Computed values

The reaction C5H10F3OSi* + H* → C5H11F3OSi at a full inhibitor layer of (dimethylamino)dimethyl(3,3,3-trifluoropropyl)silane (bound by SiMe2(C2H4CF3)(NMe2) + H* → SiC5H10F3* + C2H7N; 1.8 per nm²) on amorphous Al<sub>2</sub>O<sub>3</sub> surface bearing 7.2 OH groups per nm² (1.11 nm² of surface per supercell) was studied in transition-state theory on rev-vdW-DF2//r²SCAN+rVV10 (remark: r2SCAN+rVV10 missed its lab check on layers' densities and losses; one patch of a glass that a learned potential made; the slab has a lower form), where its Arrhenius parameter E<sub>a</sub> for the forward rate constant at 250 °C equals 1.14 eV, its common logarithm of the forward-reaction rate coefficient in s⁻¹ at 250 °C equals 1.5, its Arrhenius activation energy of the gaseous product's desorption step, 250 °C equals 1.15 eV and its common logarithm of k<sub>des</sub> in s⁻¹ for the volatile product at 250 °C equals 8.5.
Within transition-state theory on HSE06-D3(BJ)//r²SCAN+rVV10, the reaction CH3O3S* + H* → MeSO3H at a full inhibitor layer of methanesulfonic acid (bound by MeSO3H + OH* → CH3SO3* + H2O; 3.4 per nm²) on amorphous SiO<sub>2</sub> surface bearing 4.1 OH groups per nm² (1.45 nm² of surface per supercell) (remark: r2SCAN+rVV10 missed its lab check on layers' densities and losses; one patch of a glass that a learned potential made; the products lie above the transition state; the slab has a lower form) is found to have an Arrhenius parameter E<sub>a</sub> for the forward rate constant at 250 °C of 1.02 eV and a common logarithm of the forward-reaction rate coefficient in s⁻¹ at 250 °C of 2.3.
The reaction C5H9O2* → C4H9* + CO2 at a full inhibitor layer of pivalic acid (bound by tBuCOOH → C5H9O2* + ½ H2; 3.8 per nm²) on clean Ru(0001) (1.57 nm² of surface per supercell) was studied in transition-state theory on rev-vdW-DF2//r²SCAN+rVV10 (remark: r2SCAN+rVV10 missed its lab check on layers' densities and losses; a higher saddle may lie on the way; other bonds change too; with estimated vibrations), where its Arrhenius parameter E<sub>a</sub> for the forward rate constant at 250 °C equals 1.49 eV, its common logarithm of the forward-reaction rate coefficient in s⁻¹ at 250 °C equals -1.2 and its log10(k<sub>rev</sub>/s⁻¹) at 250 °C equals 9.0.
Within transition-state theory on rev-vdW-DF2//r²SCAN+rVV10, the reaction C2H7ClNSi* + H* → C2H8ClNSi at a full inhibitor layer of dichlorodimethylsilane (bound by SiMe2Cl2 + H* → SiC2H6Cl* + HCl; 2.6 per nm²) on NH<sub>2</sub>/NH-terminated amorphous Si<sub>3</sub>N<sub>4</sub> (4.3 NH<sub>2</sub>/nm², 4.3 NH/nm²) (1.16 nm² of surface per supercell) (remark: r2SCAN+rVV10 missed its lab check on layers' densities and losses; its edge-sharing tetrahedra may be unusually reactive; one patch of a glass that a learned potential made; the products lie above the transition state; the slab has a lower form) is found to have an Arrhenius parameter E<sub>a</sub> for the forward rate constant at 250 °C of 2.16 eV and a common logarithm of the forward-reaction rate coefficient in s⁻¹ at 250 °C of -7.7.
Within transition-state theory on HSE06-D3(BJ)//r²SCAN+rVV10, the reaction C5H13O3Si* + H* → C5H14O3Si at a full inhibitor layer of trimethoxy(propyl)silane (bound by Si(nPr)(OMe)3 + H* → SiC5H13O2* + CH4O; 1.6 per nm²) on amorphous Ta<sub>2</sub>O<sub>5</sub> surface bearing 4.7 OH groups per nm² (1.27 nm² of surface per supercell) (remark: r2SCAN+rVV10 missed its lab check on layers' densities and losses; a higher saddle may lie on the way; one patch of a glass that a learned potential made; other bonds change too; the slab has a lower form) is found to have an Arrhenius parameter E<sub>a</sub> for the forward rate constant at 250 °C of 1.53 eV, a common logarithm of the forward-reaction rate coefficient in s⁻¹ at 250 °C of -2.5 and a log10(k<sub>rev</sub>/s⁻¹) at 250 °C of 3.0.
Within transition-state theory on r²SCAN+rVV10, the reaction C4H12NOSi* + H* → C4H13NOSi at a full inhibitor layer of bis(dimethylamino)dimethylsilane (bound by SiMe2(NMe2)2 + H* → SiC4H12N* + C2H7N; 2.0 per nm²) on amorphous TiO<sub>2</sub> surface bearing 4.1 OH groups per nm² (1.46 nm² of surface per supercell) (remark: this method missed its lab check on layers' densities and losses; a higher saddle may lie on the way; one patch of a glass that a learned potential made) is found to have an Arrhenius parameter E<sub>a</sub> for the forward rate constant at 250 °C of 0.77 eV, a forward Arrhenius parameter lg(A/s⁻¹) at 250 °C of 12.0, a common logarithm of the forward-reaction rate coefficient in s⁻¹ at 250 °C of 4.5 and a log10(k<sub>rev</sub>/s⁻¹) at 250 °C of 6.0.
The reaction CH3S* + H* → MeSH at a full inhibitor layer of methanethiol (bound by MeSH + OH* → CH3S* + H2O; 3.3 per nm²) on amorphous HfO<sub>2</sub> surface bearing 6.7 OH groups per nm² (1.19 nm² of surface per supercell) was studied in transition-state theory on ωB97M-V//r²SCAN+rVV10 (remark: r2SCAN+rVV10 missed its lab check on layers' densities and losses; an unconfirmed saddle; one patch of a glass that a learned potential made; with estimated vibrations), where its Arrhenius parameter E<sub>a</sub> for the forward rate constant at 250 °C equals 0.97 eV, its common logarithm of the forward-reaction rate coefficient in s⁻¹ at 250 °C equals 4.2 and its log10(k<sub>rev</sub>/s⁻¹) at 250 °C equals 12.1.
The reaction C4H10N* → C4H9N + H* at a full inhibitor layer of butylamine (bound by BuNH2 → C4H10N* + ½ H2; 6.1 per nm²) on bare W(110) (1.48 nm² cell) was studied in transition-state theory on rev-vdW-DF2//r²SCAN+rVV10 (remark: r2SCAN+rVV10 missed its lab check on layers' densities and losses), where its Arrhenius parameter E<sub>a</sub> for the forward rate constant at 250 °C equals 0.84 eV, its common logarithm of the forward-reaction rate coefficient in s⁻¹ at 250 °C equals 5.0, its log10(k<sub>rev</sub>/s⁻¹) at 250 °C equals 8.2, its Arrhenius activation energy of the gaseous product's desorption step, 250 °C equals 1.05 eV and its common logarithm of k<sub>des</sub> in s⁻¹ for the volatile product at 250 °C equals 9.8.